Relaxed structures from a DFT study of the ligand transfer F* + Sn(acac)2 → acac* + SnF(acac), which hands acac to a top Al atom (originally bonded to 2 O and 2 F) on fluorinated α-Al2O3(0001), with 10.2 F per nm²

They can include metastable forms and reference structures, such as a clean host or a free molecule. Learned potentials proposed many of the starting structures, and made any amorphous part.

A slab (Al56C10F28H14O74Sn), relaxed in r2SCAN+rVV10 with the first 42 atoms held:
183
Lattice="12.5758 0 0 -6.2879 10.891 0 0 0 30" pbc="T T F"
F 8.126 1.446 6.001
F 3.639 3.002 6.001
F -0.848 4.56 6
F 7.23 6.113 6.001
F 2.74 7.672 6
F -1.755 9.225 6
F 6.331 10.783 6
Al 0.031 0.167 7.603
Al 8.114 1.724 7.604
Al 3.624 3.28 7.603
Al -0.867 4.836 7.604
Al 7.217 6.391 7.604
Al 2.726 7.947 7.604
Al -1.766 9.503 7.603
F 8.436 0.029 8.319
F 3.944 1.584 8.319
F -0.547 3.14 8.318
F 7.538 4.697 8.318
F 3.046 6.253 8.318
F -1.445 7.808 8.318
F 6.639 9.364 8.318
O 11.106 0.622 8.385
O 1.325 1.072 8.357
O 6.614 2.178 8.385
O 9.409 2.628 8.357
O 2.123 3.734 8.385
O 4.918 4.184 8.357
O -2.368 5.29 8.385
O 0.427 5.74 8.357
O 5.716 6.846 8.385
O -4.065 7.295 8.357
O 1.225 8.402 8.385
O 4.02 8.852 8.357
O -3.267 9.957 8.384
O -0.472 10.407 8.357
Al 5.508 1.033 9.221
Al 1.017 2.589 9.221
Al 9.102 4.145 9.221
Al 4.61 5.701 9.221
Al 0.118 7.257 9.221
Al -4.372 8.813 9.221
Al 3.712 10.369 9.221
Al 2.666 0.471 9.544
Al 10.744 2.024 9.545
Al 6.255 3.58 9.544
Al 1.764 5.137 9.539
Al -2.728 6.692 9.543
Al 5.36 8.251 9.539
Al 0.865 9.807 9.542
O 4.29 0.106 10.469
O 6.814 0.521 10.49
O 9.608 0.899 10.474
O -0.201 1.663 10.473
O 2.321 2.084 10.487
O 5.12 2.454 10.463
O 7.882 3.222 10.47
O 10.406 3.633 10.486
O 0.626 4.01 10.467
O 3.384 4.785 10.454
O 5.918 5.199 10.477
O 8.711 5.567 10.469
O -1.102 6.331 10.469
O 1.42 6.75 10.489
O 4.22 7.129 10.463
O 6.986 7.892 10.468
O -3.067 8.307 10.492
O -0.27 8.677 10.467
O 2.492 9.446 10.467
O 5.019 9.862 10.489
O -4.758 10.236 10.471
Al 0.019 0.009 11.297
Al 8.091 1.566 11.313
Al 3.614 3.129 11.293
Al -0.887 4.67 11.287
Al 7.199 6.231 11.293
Al 2.708 7.793 11.287
Al -1.776 9.346 11.297
Al 5.377 1.031 11.833
Al 0.894 2.577 11.823
Al 8.951 4.133 11.827
Al 4.478 5.707 11.804
Al -0.013 7.251 11.816
Al -4.499 8.813 11.821
Al 3.576 10.371 11.82
O 11.155 0.512 12.637
O 3.861 1.692 12.634
O 6.673 2.062 12.621
O 2.168 3.623 12.632
O 4.683 4.074 12.604
O -2.327 5.17 12.625
O 2.966 6.37 12.638
O 5.763 6.746 12.619
O 8.29 7.151 12.649
O -1.525 7.912 12.65
O 1.27 8.294 12.629
O 3.796 8.715 12.648
O -3.217 9.849 12.65
O 8.358 0.134 12.669
O 1.111 0.925 12.667
O 9.185 2.482 12.658
O -0.623 3.241 12.657
O 7.443 4.802 12.663
O 0.202 5.59 12.65
O 6.565 9.476 12.655
O -0.696 10.256 12.656
Al 2.778 0.576 13.608
Al 10.8 2.118 13.574
Al 6.275 3.665 13.619
Al 1.842 5.233 13.553
Al -2.663 6.785 13.563
Al 5.421 8.351 13.569
Al 0.931 9.905 13.586
Al 12.472 0.008 13.887
Al 7.916 1.552 13.923
Al 3.512 3.12 13.89
Al -1.018 4.657 13.876
Al 7.063 6.226 13.879
Al 2.578 7.782 13.876
Al -1.909 9.337 13.896
F 5.071 2.713 14.635
O 2.39 1.977 14.734
O 10.46 3.522 14.74
O -1.338 6.165 14.749
O 1.475 6.633 14.722
O 6.761 7.748 14.749
O -3.014 8.183 14.739
O 5.069 9.759 14.736
O 6.854 0.384 14.768
F 9.527 1.007 14.826
O -0.424 1.515 14.778
O 7.667 3.084 14.773
F 0.536 4.113 14.841
O 3.154 4.642 14.753
O 5.961 5.124 14.754
F 8.632 5.681 14.815
F 4.144 7.245 14.784
F -0.343 8.733 14.802
O 2.272 9.279 14.775
F -4.842 10.341 14.846
O -2.192 10.829 14.818
Al 0.887 2.427 15.477
Al 8.957 3.991 15.496
Al 4.443 5.548 15.497
Al -0.035 7.053 15.48
Al -4.519 8.643 15.488
Al 3.561 10.209 15.493
Al 5.44 0.497 15.87
F 5.354 1.828 16.856
F 0.956 2.603 17.118
F 8.97 4.239 17.118
F 4.356 5.914 17.093
F -0.061 7.111 17.118
F -4.568 8.797 17.12
O -0.514 10.162 17.095
F 3.544 10.427 17.119
H 6.208 3.795 17.643
H 1.52 8.908 17.957
C -0.495 9.584 18.231
O 3.272 0.232 18.377
C 6.161 4.005 18.713
H 5.757 5.011 18.824
C 0.85 9.211 18.757
O 3.996 3.132 18.992
C -1.639 9.306 18.985
C -2.846 10.004 18.992
H 7.165 3.943 19.125
H 1.277 10.115 19.206
C 5.227 3.026 19.334
H -4.914 9.706 19.405
Sn 2.386 1.873 19.497
H 0.792 8.436 19.517
H -1.543 8.511 19.713
C -3.952 9.491 19.869
H -3.868 8.418 20.028
C 5.726 2.094 20.258
H 6.797 2.083 20.403
H -3.906 9.99 20.843
O 3.681 1.202 21.078
C 4.966 1.269 21.078
H -0.92 10.246 21.89
C 5.638 0.395 22.091
H 6.721 0.497 22.077
H 5.26 0.637 23.086

A slab (Al56C5F27H7O72), relaxed in r2SCAN+rVV10 with the first 42 atoms held:
167
Lattice="12.5758 0 0 -6.2879 10.891 0 0 0 30" pbc="T T F"
F 8.126 1.446 6.001
F 3.639 3.002 6.001
F -0.848 4.56 6
F 7.23 6.113 6.001
F 2.74 7.672 6
F -1.755 9.225 6
F 6.331 10.783 6
Al 0.031 0.167 7.603
Al 8.114 1.724 7.604
Al 3.624 3.28 7.603
Al -0.867 4.836 7.604
Al 7.217 6.391 7.604
Al 2.726 7.947 7.604
Al -1.766 9.503 7.603
F 8.436 0.029 8.319
F 3.944 1.584 8.319
F -0.547 3.14 8.318
F 7.538 4.697 8.318
F 3.046 6.253 8.318
F -1.445 7.808 8.318
F 6.639 9.364 8.318
O 11.106 0.622 8.385
O 1.325 1.072 8.357
O 6.614 2.178 8.385
O 9.409 2.628 8.357
O 2.123 3.734 8.385
O 4.918 4.184 8.357
O -2.368 5.29 8.385
O 0.427 5.74 8.357
O 5.716 6.846 8.385
O -4.065 7.295 8.357
O 1.225 8.402 8.385
O 4.02 8.852 8.357
O -3.267 9.957 8.384
O -0.472 10.407 8.357
Al 5.508 1.033 9.221
Al 1.017 2.589 9.221
Al 9.102 4.145 9.221
Al 4.61 5.701 9.221
Al 0.118 7.257 9.221
Al -4.372 8.813 9.221
Al 3.712 10.369 9.221
Al 2.664 0.471 9.543
Al 10.745 2.024 9.545
Al 6.255 3.581 9.543
Al 1.765 5.137 9.54
Al -2.728 6.692 9.543
Al 5.359 8.25 9.541
Al 0.866 9.807 9.542
O 4.29 0.106 10.467
O 6.815 0.521 10.488
O 9.607 0.899 10.473
O -0.203 1.664 10.471
O 2.321 2.084 10.486
O 5.119 2.454 10.463
O 7.884 3.223 10.467
O 10.407 3.635 10.487
O 0.627 4.011 10.466
O 3.387 4.784 10.457
O 5.918 5.199 10.481
O 8.713 5.567 10.469
O -1.101 6.331 10.467
O 1.422 6.75 10.489
O 4.221 7.128 10.466
O 6.985 7.89 10.469
O -3.067 8.305 10.489
O -0.27 8.678 10.466
O 2.493 9.446 10.47
O 5.017 9.862 10.49
O -4.761 10.235 10.469
Al 0.016 0.01 11.296
Al 8.092 1.568 11.306
Al 3.611 3.128 11.294
Al -0.885 4.673 11.29
Al 7.201 6.23 11.295
Al 2.709 7.791 11.292
Al -1.779 9.346 11.292
Al 5.377 1.031 11.829
Al 0.892 2.582 11.822
Al 8.958 4.136 11.826
Al 4.48 5.704 11.811
Al -0.011 7.252 11.817
Al -4.504 8.81 11.819
Al 3.575 10.369 11.823
O 11.152 0.513 12.636
O 3.86 1.69 12.631
O 6.678 2.065 12.612
O 2.172 3.623 12.631
O 4.688 4.064 12.614
O -2.323 5.175 12.627
O 0.205 5.593 12.649
O 2.969 6.368 12.646
O 5.763 6.746 12.628
O 8.289 7.151 12.65
O -1.525 7.914 12.646
O 1.271 8.295 12.629
O -3.219 9.848 12.635
O 8.355 0.136 12.669
O 1.105 0.926 12.657
O 9.189 2.484 12.656
O -0.623 3.246 12.655
O 7.449 4.803 12.659
O 3.798 8.712 12.655
O 6.562 9.475 12.656
O -0.695 10.26 12.656
Al 2.755 0.574 13.588
Al 10.807 2.124 13.577
Al 6.287 3.664 13.606
Al 1.842 5.23 13.564
Al -2.66 6.787 13.567
Al 5.425 8.351 13.578
Al 0.926 9.909 13.591
Al 12.465 0.008 13.89
Al 7.935 1.56 13.907
Al 3.512 3.11 13.893
Al -1.012 4.666 13.881
Al 7.068 6.228 13.884
Al 2.578 7.784 13.882
Al -1.914 9.335 13.884
F 5.093 2.655 14.639
O 2.381 1.974 14.728
O 10.461 3.53 14.74
O 5.966 5.11 14.743
O 1.477 6.635 14.725
O -3.015 8.186 14.732
O 5.064 9.758 14.742
O 6.843 0.421 14.767
F 9.527 1.01 14.823
O -0.423 1.52 14.773
O 7.67 3.083 14.769
F 0.546 4.119 14.822
O 3.164 4.632 14.757
F 8.637 5.682 14.812
O -1.327 6.179 14.754
F 4.139 7.234 14.818
O 6.766 7.747 14.765
F -0.343 8.756 14.794
O 2.265 9.29 14.77
F -4.844 10.344 14.824
O -2.216 10.832 14.788
Al 0.884 2.43 15.494
Al 8.957 3.991 15.502
Al 4.457 5.533 15.502
Al -0.027 7.076 15.491
Al -4.512 8.654 15.501
Al 3.555 10.21 15.504
Al 5.389 0.583 15.785
O 4.85 1.859 16.912
F 0.926 2.655 17.117
F 8.939 4.233 17.12
F 4.431 5.77 17.124
F -0.02 7.171 17.123
F -4.488 8.905 17.118
O -0.527 10.272 17.072
F 3.511 10.436 17.124
C 4.663 1.765 18.193
C -0.684 10.402 18.347
H 2.998 3.028 18.415
H 4.539 3.852 18.549
C 4.01 2.937 18.823
C 5.04 0.648 18.926
H 0.8 9.018 18.927
H -0.821 8.383 18.954
C -0.23 9.269 19.189
H 3.954 2.843 19.904
H 4.898 0.664 19.996
H -0.305 9.499 20.248

A slab (Al56C10F28H14O74Sn), relaxed in r2SCAN+rVV10 with the first 42 atoms held:
183
Lattice="12.5758 0 0 -6.2879 10.891 0 0 0 32.5" pbc="T T F"
F 8.126 1.446 6.001
F 3.639 3.002 6.001
F -0.848 4.56 6
F 7.23 6.113 6.001
F 2.74 7.672 6
F -1.755 9.225 6
F 6.331 10.783 6
Al 0.031 0.167 7.603
Al 8.114 1.724 7.604
Al 3.624 3.28 7.603
Al -0.867 4.836 7.604
Al 7.217 6.391 7.604
Al 2.726 7.947 7.604
Al -1.766 9.503 7.603
F 8.436 0.029 8.319
F 3.944 1.584 8.319
F -0.547 3.14 8.318
F 7.538 4.697 8.318
F 3.046 6.253 8.318
F -1.445 7.808 8.318
F 6.639 9.364 8.318
O 11.106 0.622 8.385
O 1.325 1.072 8.357
O 6.614 2.178 8.385
O 9.409 2.628 8.357
O 2.123 3.734 8.385
O 4.918 4.184 8.357
O -2.368 5.29 8.385
O 0.427 5.74 8.357
O 5.716 6.846 8.385
O -4.065 7.295 8.357
O 1.225 8.402 8.385
O 4.02 8.852 8.357
O -3.267 9.957 8.384
O -0.472 10.407 8.357
Al 5.508 1.033 9.221
Al 1.017 2.589 9.221
Al 9.102 4.145 9.221
Al 4.61 5.701 9.221
Al 0.118 7.257 9.221
Al -4.372 8.813 9.221
Al 3.712 10.369 9.221
Al 2.664 0.473 9.541
Al 10.747 2.026 9.545
Al 6.255 3.581 9.544
Al 1.764 5.136 9.541
Al -2.728 6.692 9.541
Al 5.358 8.249 9.543
Al 0.867 9.807 9.541
O 4.291 0.106 10.465
O 6.817 0.522 10.488
O 9.611 0.899 10.474
O -0.203 1.663 10.47
O 2.32 2.081 10.482
O 5.12 2.455 10.464
O 7.883 3.222 10.471
O 10.404 3.638 10.487
O 0.626 4.011 10.464
O 3.389 4.784 10.458
O 5.918 5.197 10.483
O 8.711 5.568 10.471
O -1.105 6.336 10.462
O 1.424 6.752 10.483
O 4.221 7.127 10.471
O 6.984 7.889 10.472
O -3.069 8.305 10.49
O -0.269 8.68 10.465
O 2.495 9.445 10.471
O 5.018 9.862 10.493
O -4.76 10.235 10.469
Al 0.02 0.013 11.294
Al 8.096 1.567 11.303
Al 3.606 3.127 11.294
Al -0.884 4.679 11.293
Al 7.199 6.227 11.295
Al 2.708 7.786 11.294
Al -1.779 9.346 11.29
Al 5.375 1.033 11.824
Al 0.889 2.59 11.826
Al 8.963 4.137 11.828
Al 4.469 5.699 11.819
Al -0.011 7.254 11.811
Al -4.501 8.81 11.818
Al 3.582 10.367 11.821
O 11.153 0.514 12.645
O 3.856 1.697 12.62
O 6.674 2.056 12.623
O -0.635 3.248 12.635
O 2.182 3.623 12.616
O 4.694 4.06 12.625
O -2.326 5.178 12.638
O 0.194 5.612 12.628
O 5.762 6.739 12.634
O -1.522 7.923 12.645
O 1.275 8.293 12.625
O -3.217 9.852 12.631
O 8.362 0.132 12.668
O 1.103 0.93 12.66
O 9.191 2.481 12.662
O 7.451 4.798 12.667
O 2.96 6.357 12.659
O 8.29 7.151 12.659
O 3.803 8.708 12.659
O 6.564 9.475 12.655
O -0.688 10.264 12.653
Al 2.753 0.59 13.573
Al 10.826 2.136 13.582
Al 6.284 3.655 13.607
Al 1.802 5.206 13.603
Al -2.648 6.793 13.562
Al 5.43 8.35 13.57
Al 0.935 9.896 13.577
Al 12.466 0.016 13.89
Al 7.947 1.552 13.901
Al 3.49 3.118 13.889
Al -0.989 4.667 13.89
Al 7.069 6.219 13.884
Al 2.58 7.767 13.879
Al -1.909 9.354 13.882
O 2.386 1.981 14.741
F 5.063 2.622 14.662
O 10.465 3.534 14.747
F 0.575 4.176 14.683
O 1.476 6.647 14.739
O -3.005 8.199 14.731
O 5.076 9.753 14.747
O 6.873 0.392 14.774
F 9.529 1.008 14.834
O -0.419 1.524 14.791
O 7.665 3.07 14.767
O 3.174 4.634 14.764
O 5.973 5.098 14.753
F 8.628 5.678 14.845
O -1.331 6.185 14.764
F 4.143 7.231 14.836
O 6.764 7.739 14.769
F -0.339 8.766 14.795
O 2.274 9.279 14.765
F -4.833 10.325 14.802
O -2.207 10.879 14.752
Al 8.953 3.985 15.484
Al 4.462 5.532 15.498
Al -0.028 7.081 15.494
Al -4.51 8.655 15.477
Al 3.559 10.206 15.478
Al 5.411 0.632 15.733
Al 0.93 2.214 15.696
O 5.572 1.952 16.938
F 1.186 0.959 16.953
F 0.887 3.351 16.969
O -1.028 10.239 17.016
F 8.912 4.142 17.126
F 4.461 5.73 17.134
F -0.01 7.249 17.129
F -4.482 8.826 17.116
F 3.503 10.432 17.107
C 5.58 1.891 18.229
C -1.165 10.379 18.284
H 9.687 2.22 18.442
H 6.852 3.531 18.587
H 5.152 3.936 18.585
H -2.578 8.898 18.703
H -0.918 8.338 18.781
C 5.322 0.718 18.928
Sn 1.633 1.944 18.852
C 5.868 3.178 18.913
C -1.573 9.17 19.041
H 7.224 8.249 19.111
O -0.428 2.095 19.156
H 9.175 0.759 19.333
C 11.292 1.145 19.326
C 9.868 1.596 19.319
C 5.322 10.697 19.542
H 4.495 10.007 19.615
O -4.883 10.857 19.612
C 6.608 10.174 19.694
H 5.268 0.754 20.006
H 5.847 3.083 19.996
C 6.789 8.723 19.993
H -1.587 9.345 20.114
H 9.702 2.233 20.192
H 5.851 8.23 20.239
H 7.503 8.606 20.81

A slab (Al56C10F28H14O74Sn), relaxed in r2SCAN+rVV10 with the first 42 atoms held:
183
Lattice="12.5758 0 0 -6.2879 10.891 0 0 0 32.5" pbc="T T F"
F 8.126 1.446 6.001
F 3.639 3.002 6.001
F -0.848 4.56 6
F 7.23 6.113 6.001
F 2.74 7.672 6
F -1.755 9.225 6
F 6.331 10.783 6
Al 0.031 0.167 7.603
Al 8.114 1.724 7.604
Al 3.624 3.28 7.603
Al -0.867 4.836 7.604
Al 7.217 6.391 7.604
Al 2.726 7.947 7.604
Al -1.766 9.503 7.603
F 8.436 0.029 8.319
F 3.944 1.584 8.319
F -0.547 3.14 8.318
F 7.538 4.697 8.318
F 3.046 6.253 8.318
F -1.445 7.808 8.318
F 6.639 9.364 8.318
O 11.106 0.622 8.385
O 1.325 1.072 8.357
O 6.614 2.178 8.385
O 9.409 2.628 8.357
O 2.123 3.734 8.385
O 4.918 4.184 8.357
O -2.368 5.29 8.385
O 0.427 5.74 8.357
O 5.716 6.846 8.385
O -4.065 7.295 8.357
O 1.225 8.402 8.385
O 4.02 8.852 8.357
O -3.267 9.957 8.384
O -0.472 10.407 8.357
Al 5.508 1.033 9.221
Al 1.017 2.589 9.221
Al 9.102 4.145 9.221
Al 4.61 5.701 9.221
Al 0.118 7.257 9.221
Al -4.372 8.813 9.221
Al 3.712 10.369 9.221
Al 2.664 0.473 9.541
Al 10.747 2.026 9.545
Al 6.254 3.581 9.544
Al 1.764 5.136 9.541
Al -2.728 6.692 9.542
Al 5.358 8.249 9.543
Al 0.867 9.806 9.541
O 4.291 0.106 10.465
O 6.817 0.522 10.488
O 9.611 0.899 10.474
O -0.203 1.663 10.47
O 2.32 2.081 10.482
O 5.12 2.455 10.464
O 7.883 3.222 10.471
O 10.404 3.638 10.487
O 0.626 4.011 10.463
O 3.389 4.784 10.458
O 5.918 5.197 10.483
O 8.711 5.568 10.471
O -1.106 6.336 10.462
O 1.424 6.752 10.483
O 4.221 7.127 10.471
O 6.984 7.889 10.472
O -3.069 8.305 10.49
O -0.269 8.68 10.465
O 2.495 9.445 10.471
O 5.018 9.862 10.493
O -4.76 10.235 10.469
Al 0.02 0.013 11.295
Al 8.096 1.567 11.303
Al 3.605 3.127 11.295
Al -0.884 4.678 11.293
Al 7.199 6.227 11.295
Al 2.707 7.786 11.294
Al -1.778 9.346 11.29
Al 5.375 1.033 11.824
Al 0.889 2.59 11.827
Al 8.963 4.136 11.829
Al 4.469 5.699 11.819
Al -0.012 7.254 11.811
Al -4.501 8.81 11.818
Al 3.582 10.367 11.821
O 11.153 0.514 12.645
O 3.856 1.697 12.621
O 6.673 2.056 12.623
O -0.635 3.248 12.635
O 2.182 3.623 12.616
O 4.694 4.06 12.625
O -2.326 5.178 12.638
O 0.194 5.611 12.627
O 5.761 6.74 12.634
O -1.522 7.922 12.645
O 1.275 8.293 12.624
O -3.217 9.852 12.631
O 8.362 0.132 12.668
O 1.103 0.93 12.66
O 9.191 2.481 12.662
O 7.451 4.799 12.667
O 2.959 6.357 12.659
O 8.29 7.151 12.658
O 3.803 8.708 12.659
O 6.564 9.475 12.655
O -0.689 10.263 12.653
Al 2.753 0.59 13.574
Al 10.826 2.135 13.582
Al 6.283 3.655 13.608
Al 1.802 5.205 13.603
Al -2.648 6.792 13.562
Al 5.43 8.35 13.571
Al 0.934 9.895 13.577
Al 12.466 0.016 13.89
Al 7.946 1.552 13.901
Al 3.49 3.118 13.89
Al -0.989 4.667 13.891
Al 7.069 6.219 13.884
Al 2.579 7.766 13.879
Al -1.91 9.353 13.882
O 2.386 1.981 14.741
F 5.063 2.625 14.662
O 10.465 3.534 14.746
F 0.576 4.176 14.683
O 1.475 6.647 14.739
O -3.005 8.198 14.731
O 5.076 9.753 14.747
O 6.873 0.391 14.774
F 9.529 1.007 14.834
O -0.419 1.524 14.791
O 7.665 3.07 14.767
O 3.174 4.635 14.764
O 5.973 5.099 14.754
F 8.629 5.678 14.845
O -1.331 6.185 14.763
F 4.143 7.231 14.836
O 6.764 7.74 14.769
F -0.339 8.765 14.793
O 2.273 9.278 14.764
F -4.833 10.325 14.802
O -2.207 10.878 14.753
Al 8.952 3.985 15.484
Al 4.461 5.532 15.499
Al -0.029 7.081 15.495
Al -4.51 8.655 15.478
Al 3.558 10.206 15.477
Al 5.412 0.625 15.736
Al 0.931 2.213 15.697
O 5.57 1.947 16.939
F 1.189 0.958 16.954
F 0.886 3.35 16.97
O -1.024 10.231 17.017
F 8.911 4.143 17.126
F 4.459 5.73 17.135
F -0.012 7.249 17.129
F -4.478 8.826 17.116
F 3.498 10.432 17.106
C 5.581 1.885 18.23
C -1.161 10.373 18.285
H 9.679 2.229 18.448
H 6.858 3.52 18.589
H 5.16 3.932 18.583
H -2.543 8.85 18.67
H -0.871 8.348 18.823
C 5.323 0.712 18.929
Sn 1.625 1.943 18.856
C 5.872 3.171 18.913
C -1.562 9.162 19.043
O -0.437 2.094 19.156
H 7.311 8.264 19.154
H 9.166 0.756 19.317
C 11.282 1.144 19.321
C 9.858 1.593 19.317
C 5.313 10.694 19.529
H 4.486 10.003 19.595
O -4.893 10.858 19.617
C 6.598 10.172 19.687
H 5.269 0.748 20.007
H 5.849 3.077 19.996
C 6.781 8.722 19.991
H 5.836 8.208 20.147
H -1.624 9.351 20.112
H 9.689 2.219 20.198
H 7.415 8.617 20.874

A slab (Al56C5F27H7O72), relaxed in r2SCAN+rVV10 with the first 42 atoms held:
167
Lattice="12.5758 0 0 -6.2879 10.891 0 0 0 32.5" pbc="T T F"
F 8.126 1.446 6.001
F 3.639 3.002 6.001
F -0.848 4.56 6
F 7.23 6.113 6.001
F 2.74 7.672 6
F -1.755 9.225 6
F 6.331 10.783 6
Al 0.031 0.167 7.603
Al 8.114 1.724 7.604
Al 3.624 3.28 7.603
Al -0.867 4.836 7.604
Al 7.217 6.391 7.604
Al 2.726 7.947 7.604
Al -1.766 9.503 7.603
F 8.436 0.029 8.319
F 3.944 1.584 8.319
F -0.547 3.14 8.318
F 7.538 4.697 8.318
F 3.046 6.253 8.318
F -1.445 7.808 8.318
F 6.639 9.364 8.318
O 11.106 0.622 8.385
O 1.325 1.072 8.357
O 6.614 2.178 8.385
O 9.409 2.628 8.357
O 2.123 3.734 8.385
O 4.918 4.184 8.357
O -2.368 5.29 8.385
O 0.427 5.74 8.357
O 5.716 6.846 8.385
O -4.065 7.295 8.357
O 1.225 8.402 8.385
O 4.02 8.852 8.357
O -3.267 9.957 8.384
O -0.472 10.407 8.357
Al 5.508 1.033 9.221
Al 1.017 2.589 9.221
Al 9.102 4.145 9.221
Al 4.61 5.701 9.221
Al 0.118 7.257 9.221
Al -4.372 8.813 9.221
Al 3.712 10.369 9.221
Al 2.664 0.472 9.542
Al 10.744 2.024 9.546
Al 6.256 3.581 9.543
Al 1.764 5.137 9.54
Al -2.728 6.692 9.543
Al 5.359 8.25 9.541
Al 0.866 9.807 9.542
O 4.29 0.107 10.466
O 6.815 0.522 10.488
O 9.608 0.898 10.473
O -0.203 1.665 10.471
O 2.319 2.084 10.484
O 5.121 2.455 10.462
O 7.882 3.222 10.47
O 10.405 3.635 10.488
O 0.625 4.012 10.466
O 3.387 4.784 10.457
O 5.918 5.199 10.482
O 8.712 5.567 10.47
O -1.102 6.332 10.468
O 1.422 6.749 10.488
O 4.222 7.127 10.467
O 6.985 7.89 10.47
O -3.068 8.306 10.489
O -0.269 8.678 10.466
O 2.494 9.445 10.47
O 5.018 9.861 10.49
O -4.761 10.235 10.469
Al 0.017 0.01 11.296
Al 8.093 1.566 11.308
Al 3.611 3.127 11.291
Al -0.886 4.674 11.292
Al 7.201 6.23 11.297
Al 2.71 7.79 11.292
Al -1.778 9.346 11.292
Al 5.375 1.031 11.828
Al 0.888 2.585 11.821
Al 8.956 4.136 11.828
Al 4.481 5.703 11.812
Al -0.012 7.252 11.816
Al -4.502 8.811 11.819
Al 3.578 10.367 11.822
O 11.153 0.511 12.635
O 3.854 1.699 12.621
O 6.671 2.057 12.624
O 2.167 3.627 12.628
O 4.688 4.064 12.616
O -2.326 5.178 12.631
O 0.202 5.595 12.649
O 2.97 6.367 12.646
O 5.764 6.745 12.631
O -1.524 7.918 12.647
O 1.276 8.291 12.626
O -3.219 9.852 12.634
O 8.357 0.133 12.667
O 1.104 0.928 12.657
O 9.187 2.482 12.656
O -0.627 3.248 12.655
O 7.447 4.801 12.663
O 8.29 7.152 12.653
O 3.801 8.71 12.655
O 6.565 9.476 12.658
O -0.692 10.26 12.652
Al 2.754 0.586 13.579
Al 10.805 2.123 13.577
Al 6.283 3.658 13.615
Al 1.837 5.232 13.563
Al -2.658 6.795 13.568
Al 5.429 8.351 13.578
Al 0.933 9.896 13.583
Al 12.465 0.009 13.89
Al 7.934 1.55 13.911
Al 3.502 3.117 13.886
Al -1.017 4.668 13.885
Al 7.069 6.224 13.887
Al 2.585 7.778 13.882
Al -1.913 9.352 13.886
O 2.374 1.982 14.731
F 5.064 2.655 14.655
O 10.457 3.53 14.743
O 5.966 5.107 14.747
O 1.475 6.637 14.721
O -3.011 8.198 14.731
O 5.068 9.756 14.742
O 6.864 0.386 14.775
F 9.529 1.008 14.817
O -0.427 1.52 14.768
O 7.667 3.075 14.767
F 0.541 4.122 14.821
O 3.159 4.636 14.755
F 8.635 5.681 14.821
O -1.328 6.183 14.76
F 4.142 7.229 14.824
O 6.769 7.746 14.768
F -0.337 8.76 14.788
O 2.275 9.282 14.769
F -4.844 10.345 14.833
O -2.207 10.875 14.76
Al 0.874 2.432 15.499
Al 8.95 3.986 15.502
Al 4.455 5.527 15.504
Al -0.024 7.082 15.492
Al -4.509 8.656 15.5
Al 3.559 10.209 15.502
Al 5.416 0.57 15.78
O 5.513 1.913 16.943
O -0.976 10.17 17.033
F 0.886 2.646 17.121
F 8.92 4.222 17.124
F 4.432 5.734 17.13
F 0.008 7.2 17.124
F -4.461 8.88 17.124
F 3.514 10.459 17.118
C 5.494 1.854 18.24
C -1.12 10.32 18.307
H 6.658 3.568 18.616
H 4.935 3.867 18.592
H -2.405 8.714 18.711
C 5.295 0.671 18.936
C 5.693 3.154 18.925
H -0.707 8.324 18.874
C -1.447 9.098 19.078
H 5.226 0.711 20.013
H 5.665 3.058 20.007
H -1.518 9.295 20.144
